Relaxed structures from a DFT study of the reaction Al(CH3)2Cl* → Al(CH3)Cl* + CH3* on Al/Ni-terminated NiAl(110) precovered with 8.5 CO per nm²

They can include metastable forms and reference structures, such as a clean host or a free molecule. Learned potentials proposed many of the starting structures, and made any amorphous part.

A slab (Al32C8Ni32O8), relaxed in rev-vdW-DF2 with the first 32 atoms held:
80
Lattice="9.9787 0 0 -3.3262 9.408 0 0 0 25" pbc="T T F"
Ni 0 0 6
Al 2.495 0 6
Ni 4.989 0 6
Al 7.484 0 6
Al -0.832 2.352 6
Ni 1.663 2.352 6
Al 4.158 2.352 6
Ni 6.652 2.352 6
Ni -1.663 4.704 6
Al 0.832 4.704 6
Ni 3.326 4.704 6
Al 5.821 4.704 6
Al -2.495 7.056 6
Ni 0 7.056 6
Al 2.495 7.056 6
Ni 4.989 7.056 6
Al 0.832 1.176 8.037
Ni 3.326 1.176 8.037
Al 5.821 1.176 8.037
Ni 8.316 1.176 8.037
Ni 0 3.528 8.037
Al 2.495 3.528 8.037
Ni 4.989 3.528 8.037
Al 7.484 3.528 8.037
Al -0.832 5.88 8.037
Ni 1.663 5.88 8.037
Al 4.158 5.88 8.037
Ni 6.653 5.88 8.037
Ni -1.663 8.232 8.037
Al 0.832 8.232 8.037
Ni 3.326 8.232 8.037
Al 5.821 8.232 8.037
Ni 1.665 2.351 10.038
Ni 6.655 2.351 10.03
Ni 0.002 7.055 10.029
Ni 4.991 7.055 10.021
Al -0.828 2.346 10.082
Al 4.161 2.352 10.081
Ni -1.657 4.7 10.083
Al 0.838 4.703 10.082
Ni 3.335 4.708 10.083
Al 5.828 4.703 10.085
Al -2.492 7.05 10.085
Al 2.497 7.056 10.085
Al -0.831 9.405 10.082
Ni 1.664 9.407 10.084
Al 4.159 9.405 10.085
Ni 6.651 9.399 10.084
Al 0.857 1.193 12.055
Al 5.845 1.206 12.058
Al 2.486 3.499 12.055
Al 7.477 3.486 12.058
Al -0.795 5.9 12.058
Al 4.193 5.913 12.061
Al 0.811 8.2 12.058
Al 5.802 8.187 12.061
Ni 3.363 1.15 12.21
Ni 8.361 1.136 12.215
Ni -0.018 3.541 12.208
Ni 4.963 3.555 12.213
Ni 6.713 5.838 12.223
Ni 1.715 5.851 12.217
Ni -1.696 8.247 12.215
Ni 3.285 8.261 12.22
C 8.531 1.007 13.974
C 3.489 1.064 13.975
C -0.132 3.618 13.974
C 4.81 3.671 13.974
C 1.876 5.746 13.978
C 6.913 5.692 13.977
C -1.844 8.343 13.977
C 3.095 8.399 13.975
O 8.642 0.919 15.119
O 3.575 1.004 15.124
O -0.208 3.67 15.125
O 4.71 3.75 15.121
O 7.048 5.595 15.12
O 1.988 5.676 15.125
O -1.944 8.406 15.125
O 2.97 8.489 15.12
